Computed values

WC run on Rh3Sn (space group Pm-3m), (111) surface plane, 6.8 Å film finished: density of states within about 0.2 eV of the Fermi level = 1.092 states/eV per atom
DFT (r2SCAN) run on CuGaZn3 (space group Cmcm), (100) surface plane, 8.6 Å film (remark: doubtful) finished: density of states within about 0.2 eV of the Fermi level = 0.316 states/eV per atom
HSEsol run on PdAuCuSn2, (11-20) film, about 9 Å thick (on the ordered crystal's own axes), with Bi for the outermost Sn finished: density of states within about 0.2 eV of the Fermi level = 0.275 states/eV per atom
DFT (r2SCAN) run on Au2Mg3Zn2 (space group Cmmm) finished: density of states within about 0.2 eV of the Fermi level = 0.261 states/eV per atom
DFT (PBEsol) run on GeNbSc, (001)-cut slab, about 7 Å thick (on the ordered crystal's own axes), with La for the outermost Sc finished: density of states within about 0.2 eV of the Fermi level = 0.948 states/eV per atom
DFT (PBEsol) run on LaPt2SiZn (space group P4/nmm), (100) surface plane, 6.3 Å film finished: density of states within about 0.2 eV of the Fermi level = 0.498 states/eV per atom
DFT (r2SCAN) run on CoTeY3 (space group P2_1/m), (010) surface plane, 5.8 Å film finished: density of states within about 0.2 eV of the Fermi level = 0.940 states/eV per atom
DFT-LDA run on CaGeTa (space group P4/nmm), (101) surface plane, 10.8 Å film finished: density of states within about 0.2 eV of the Fermi level = 0.690 states/eV per atom